[optB88-vdW//r2SCAN+rVV10] a-SiO2 with an OH site density of 4.1 sites/nm², Mo(CO)6 adsorbed on a full inhibitor layer of benzotriazole (bound by benzotriazole + OH* → C6H4N3* + H2O; 2.1 per nm²), 1.45 nm² periodic slab model (remark: not checked against measurements; one patch of a glass that a learned potential made; the slab has a lower form): molecular adsorption energy (negative if bound) = -0.93 eV